Simulation summary

| crystal | space group | case | functional | remark | result | expt. |
|---|---|---|---|---|---|---|
| TiN | R3m | - | PBEsol | - | density of states within about 0.2 eV of the Fermi level 0.201 states/eV per atom; mean Fermi velocity 2.735 10⁵ m/s; Drude plasma energy (mean over directions) 1.947 eV; Drude plasma energy (in the basal plane) 2.068 eV; Drude plasma energy (along c) 1.679 eV; resistivity times mean free path, ρλ (mean over directions) 37.20 10⁻¹⁶ Ω m² | TiN (Fm-3m): plasma energy 7 eV |
| Mg$_{5}$PdGa intermetallic | P4/mmm, #123 | - | r2SCAN-L | - | density of states within about 0.2 eV of the Fermi level 0.327 states/eV per atom | - |
| Sc2TiZnN | P4/mmm | - | PBEsol | - | density of states within about 0.2 eV of the Fermi level 0.489 states/eV per atom; shear modulus (Hill average) 98.79 GPa; Young's modulus (Hill average) 236.9 GPa; elastic constant C11 271.3 GPa; elastic constant C12 42.49 GPa; elastic constant C13 64.86 GPa | - |
| MgAg5 | F-43m | - | PBEsol+SOC | - | density of states within about 0.2 eV of the Fermi level 0.359 states/eV per atom | - |
| SrPdP | P63/mmc | - | r2SCAN | - | density of states within about 0.2 eV of the Fermi level 0.536 states/eV per atom; Drude plasma energy (mean over directions) 4.809 eV; Drude plasma energy (in the basal plane) 5.857 eV; resistivity times mean free path, ρλ (mean over directions) 17.21 10⁻¹⁶ Ω m²; resistivity times mean free path, ρλ (in the basal plane) 11.88 10⁻¹⁶ Ω m² | - |
| Ta2NbIr | Ama2 | - | GAM | - | density of states within about 0.2 eV of the Fermi level 0.510 states/eV per atom | - |
| PtAu$_{2}$Zn$_{3}$ intermetallic | P4/mmm, #123 | - | r2SCAN+SOC | - | density of states within about 0.2 eV of the Fermi level 0.281 states/eV per atom | - |
| ScCuSn | P63mc | - | HSE06 | - | density of states within about 0.2 eV of the Fermi level 0.125 states/eV per atom | - |
| Cu$_{2}$Au$_{2}$Ag intermetallic | C2/c, #15 | ε$_{biax}$ = +1.5% in the (001) plane | HSE06 | - | density of states within about 0.2 eV of the Fermi level 0.236 states/eV per atom; energy relative to the unstrained cell 3.233 meV/atom; mean in-plane stress, positive in tension 2.218 GPa | - |
| Mg$_{2}$ZnBi$_{2}$ intermetallic | P3m1, #156 | - | PBEsol | - | density of states within about 0.2 eV of the Fermi level 0.186 states/eV per atom; shear modulus (Hill average) 14.89 GPa; Young's modulus (Hill average) 39.99 GPa; elastic constant C11 65.20 GPa; elastic constant C12 38.30 GPa; elastic constant C13 26.56 GPa | - |
| Sc$_{3}$CdGa$_{2}$ intermetallic | P4/mmm, #123 | - | optB88-vdW | - | density of states within about 0.2 eV of the Fermi level 0.644 states/eV per atom | - |
| Mn$_{2}$CoSn intermetallic | F$\bar{4}$3m, #216 | ε$_{biax}$ = +2% in the (111) plane | HSE06 | - | density of states within about 0.2 eV of the Fermi level 0.659 states/eV per atom; energy relative to the unstrained cell 8.130 meV/atom; mean in-plane stress, positive in tension 2.925 GPa | - |
| BaPdGe3 | I4mm | - | PBEsol | - | density of states within about 0.2 eV of the Fermi level 0.357 states/eV per atom; Drude plasma energy (mean over directions) 4.873 eV; Drude plasma energy (in the basal plane) 5.273 eV; Drude plasma energy (along c) 3.953 eV; resistivity times mean free path, ρλ (mean over directions) 16.72 10⁻¹⁶ Ω m²; resistivity times mean free path, ρλ (in the basal plane) 14.94 10⁻¹⁶ Ω m² | - |
| SbAlPAs | Cc | on the lattice of TlAlPAs | LDA | - | density of states within about 0.2 eV of the Fermi level 0.347 states/eV per atom | - |
| CuRh$_{2}$Pt intermetallic | I4/mmm, #139 | - | r2SCAN+SOC | doubtful: the average over energy may be far from the value at the Fermi level itself, and can even change the other way | density of states within about 0.2 eV of the Fermi level 0.985 states/eV per atom | - |
| PbSiGe$_{6}$ | I$\bar{4}$, #82 | ε$_{biax}$ = +3% in the (001) plane | LDA | - | density of states within about 0.2 eV of the Fermi level 0.027 states/eV per atom; energy relative to the unstrained cell 15.03 meV/atom; mean in-plane stress, positive in tension 3.262 GPa | - |
| CaZr$_{2}$Ir$_{2}$ intermetallic | I4/mmm, #139 | ε$_{biax}$ = -3% in the (001) plane | LDA | - | density of states within about 0.2 eV of the Fermi level 0.657 states/eV per atom | - |
| Nb$_{2}$CrMn intermetallic | Fm$\bar{3}$m, #225 | uniaxial [001] strain of +2%, laterally clamped | r2SCAN | - | density of states within about 0.2 eV of the Fermi level 0.834 states/eV per atom; mean Fermi velocity 3.912 10⁵ m/s; energy relative to the unstrained cell 7.017 meV/atom; uniaxial stress, positive in tension 7.631 GPa | - |
| ZnPd5Al4 | P4/mmm | - | r2SCAN+rVV10 | - | density of states within about 0.2 eV of the Fermi level 0.308 states/eV per atom | - |
| LaMo2Ge2C | P4/mmm | - | HSE12s | - | density of states within about 0.2 eV of the Fermi level 0.325 states/eV per atom; shear modulus (Hill average) 111.2 GPa; Young's modulus (Hill average) 275.5 GPa; elastic constant C11 394.8 GPa; elastic constant C12 90.58 GPa; elastic constant C13 85.01 GPa | - |
| Mg$_{2}$ZrPt$_{3}$ intermetallic | P4/mmm, #123 | - | optB86b-vdW | doubtful | density of states within about 0.2 eV of the Fermi level 0.487 states/eV per atom | - |
| RuNi2Al3 | P4/mmm | - | sX-LDA | - | density of states within about 0.2 eV of the Fermi level 0.234 states/eV per atom | - |
| W2NbHfN4 | #156 | - | r2SCAN+rVV10 | - | density of states within about 0.2 eV of the Fermi level 0.450 states/eV per atom | - |
| TaW$_{3}$CN$_{3}$ | P3m1, #156 | - | PBEsol | - | density of states within about 0.2 eV of the Fermi level 0.733 states/eV per atom; shear modulus (Hill average) 46.99 GPa; Young's modulus (Hill average) 133.6 GPa; elastic constant C11 328.4 GPa; elastic constant C12 205.0 GPa; elastic constant C13 271.8 GPa | - |